Simulation summary

- Sr2CaLaS4 (space group P2/m): r²SCAN+rVV10 occupation n_5d per La atom 2.1, occupation n_4f per La atom 0.2, centre of gravity of the occupied La 4f states with respect to the Fermi energy -3.69 eV, occupation n_3p per S atom 5.1, centre of gravity of the occupied S 3p states with respect to the Fermi energy -4.41 eV
- BaCaPtSi3 (space group Fmmm): DFT (r2SCAN) occupation n_5p per Ba atom 6.0, centre of gravity of the occupied Ba 5p states with respect to the Fermi energy -13.13 eV, occupation n_5d per Pt atom 9.2, centre of gravity of the occupied Pt 5d states with respect to the Fermi energy -3.47 eV, occupation n_3p per Si atom 3.3, centre of gravity of the occupied Si 3p states with respect to the Fermi energy -2.83 eV
- Sc6NbAl5 (space group Immm): DFT (r2SCAN) occupation n_3d per Sc atom 1.9, centre of gravity of the occupied Sc 3d states with respect to the Fermi energy -1.47 eV, occupation n_4d per Nb atom 4.5, centre of gravity of the occupied Nb 4d states with respect to the Fermi energy -1.10 eV, occupation n_3p per Al atom 2.5, centre of gravity of the occupied Al 3p states with respect to the Fermi energy -2.18 eV
- NaTl3Ce2S6 (space group C2/m): r²SCAN+rVV10 occupation n_6s per Tl atom 1.9, band center ε_6s − E_VBM of occupied Tl states -3.90 eV, occupation n_6p per Tl atom 0.9, occupation n_5d per Ce atom 2.1, occupation n_4f per Ce atom 1.0, band center ε_4f − E_VBM of occupied Ce states -1.02 eV